{"formula": "BaAu2GeTe2Se2", "sg": "C2", "xc": "r2SCAN+rVV10", "absolute value of the nuclear quadrupole coupling constant of germanium [MHz]": 4.59, "highest pure quadrupole resonance frequency of germanium [MHz]": 0.708, "electric field gradient Vzz at Te [×10²¹ V/m²]": -45.7, "asymmetry parameter of the electric field gradient at Te": 0.89, "electric field gradient Vzz at Se [×10²¹ V/m²]": -27.9, "asymmetry parameter of the electric field gradient at Se": 0.94}
{"formula": "LaPuNIBr2", "sg": "C2/m", "xc": "r2SCAN+rVV10", "absolute value of the nuclear quadrupole coupling constant of nitrogen [MHz]": 1.02, "highest pure quadrupole resonance frequency of nitrogen [MHz]": 0.980, "electric field gradient Vzz at I [×10²¹ V/m²]": 6.30, "asymmetry parameter of the electric field gradient at I": 0.14, "absolute value of the nuclear quadrupole coupling constant of iodine [MHz]": 105, "highest pure quadrupole resonance frequency of iodine [MHz]": 31.3}
{"formula": "CaScPuO6", "sg": "P-31c", "xc": "r2SCAN+U", "absolute value of the nuclear quadrupole coupling constant of scandium [MHz]": 12.5, "highest pure quadrupole resonance frequency of scandium [MHz]": 2.67, "electric field gradient Vzz at O [×10²¹ V/m²]": 4.91, "asymmetry parameter of the electric field gradient at O": 0.22, "absolute value of the nuclear quadrupole coupling constant of oxygen [MHz]": 3.04, "highest pure quadrupole resonance frequency of oxygen [MHz]": 0.903}
{"formula": "Yb2O2S", "sg": "P-3m1", "xc": "r²SCAN", "absolute value of the nuclear quadrupole coupling constant of sulfur [MHz]": 7.21, "highest pure quadrupole resonance frequency of sulfur [MHz]": 3.61}
{"formula": "CsNaAl2Br8", "sg": "R-3", "xc": "r2SCAN+rVV10", "absolute value of the nuclear quadrupole coupling constant of sodium [MHz]": 0.171, "highest pure quadrupole resonance frequency of sodium [MHz]": 0.085, "electric field gradient Vzz at Al [×10²¹ V/m²]": -0.127, "asymmetry parameter of the electric field gradient at Al": 0.00, "absolute value of the nuclear quadrupole coupling constant of aluminum [MHz]": 0.449, "highest pure quadrupole resonance frequency of aluminum [MHz]": 0.135}
{"formula": "Rb2K2RhO4", "sg": "C2/m", "xc": "r²SCAN", "absolute value of the nuclear quadrupole coupling constant of potassium [MHz]": 5.22, "highest pure quadrupole resonance frequency of potassium [MHz]": 2.62, "electric field gradient Vzz at Rh [×10²¹ V/m²]": 12.8, "asymmetry parameter of the electric field gradient at Rh": 0.01, "electric field gradient Vzz at O [×10²¹ V/m²]": -7.44, "asymmetry parameter of the electric field gradient at O": 0.13}
{"formula": "NH4CuPO4·H2O", "sg": "P21/c", "xc": "r2SCAN+U+rVV10", "absolute value of the nuclear quadrupole coupling constant of copper [MHz]": 82.5, "highest pure quadrupole resonance frequency of copper [MHz]": 41.7, "electric field gradient Vzz at P [×10²¹ V/m²]": -1.36, "asymmetry parameter of the electric field gradient at P": 0.81}
{"formula": "C10H8Br2CuI2N2", "sg": "C2/c", "xc": "r2SCAN+rVV10", "absolute value of the nuclear quadrupole coupling constant of copper [MHz]": 12.9, "highest pure quadrupole resonance frequency of copper [MHz]": 6.60, "electric field gradient Vzz at I [×10²¹ V/m²]": 114, "asymmetry parameter of the electric field gradient at I": 0.05, "absolute value of the nuclear quadrupole coupling constant of iodine [MHz]": 1892, "highest pure quadrupole resonance frequency of iodine [MHz]": 567}
{"formula": "SrIrAl2", "sg": "Cmcm", "xc": "r²SCAN", "absolute value of the nuclear quadrupole coupling constant of aluminum [MHz]": 14.4, "highest pure quadrupole resonance frequency of aluminum [MHz]": 4.33}
{"formula": "HfZrN", "sg": "P3m1", "xc": "r²SCAN", "absolute value of the nuclear quadrupole coupling constant of zirconium [MHz]": 4.09, "highest pure quadrupole resonance frequency of zirconium [MHz]": 1.23, "electric field gradient Vzz at N [×10²¹ V/m²]": -0.37, "asymmetry parameter of the electric field gradient at N": 0.00, "absolute value of the nuclear quadrupole coupling constant of nitrogen [MHz]": 0.181, "highest pure quadrupole resonance frequency of nitrogen [MHz]": 0.136}
{"formula": "CoRuSe2", "sg": "P-4m2", "xc": "r2SCAN+rVV10", "absolute value of the nuclear quadrupole coupling constant of ruthenium [MHz]": 8.55, "highest pure quadrupole resonance frequency of ruthenium [MHz]": 2.56, "electric field gradient Vzz at Se [×10²¹ V/m²]": -7.55, "asymmetry parameter of the electric field gradient at Se": 0.12}
{"formula": "Ca2Pt4Ge3Bi", "sg": "P-4m2", "xc": "r²SCAN", "absolute value of the nuclear quadrupole coupling constant of bismuth [MHz]": 338, "highest pure quadrupole resonance frequency of bismuth [MHz]": 56.3}